## a Si vacancy near the interface of HfO2/SiO2 on Si(110), 2.7 Å into the Si from interface 4, the lower (110) face of Si against SiO2, at a site bonded to 4 Si
TASK results
remark: one site in one model; the same calculation in HSE06 missed its lab check
defect level (-1/-2) above E_V of silicon: 1.00 eV

## interstitial O near the HfO2/Si(001) interface, 0.6 Å into the Si from interface 2, the lower (001) face of Si against HfO2, bonded to 2 Si at charge 0, bonded to 1 Hf + 1 Si at charge -2
HSE06 results
remark: one site in one model; a metastable level; includes a wider rearrangement of the stack; its rebonding leaves an atom further out short of a bond; the defect moves or rebonds away from this site; its depth differs with its charge; this method missed its lab check
defect level (-1/-2) above E_V of silicon: 1.12 eV
energy from the -1/-2 defect level up to the conduction band minimum of silicon: 0.01 eV
trap energy E_T − E_V for the -1/-2 transition, with respect to the a-HfO2 valence band: 3.98 eV
E_CBM(a-HfO2) − ε(-1/-2): 1.57 eV

## Se on Si's site with added H near the interface of SiO2 on Si(001), 3.7 Å into the Si from interface 1
HISS results
remark: one site in one model; one charge is only metastable; the same calculation in HSE06 missed its lab check
defect level (+1/0) above E_V of silicon: 1.47 eV
defect level (0/-1) above E_V of silicon: 1.69 eV

## O vacancy near the Si4O5N2-on-Si(001) interface after H addition to the defect, 4.7 Å deep in a-Si4O5N2, measured from interface 1
HISS results
remark: one site in one model; the same calculation in HSE06 missed its lab check
defect level (+1/0) above E_V of silicon: 0.71 eV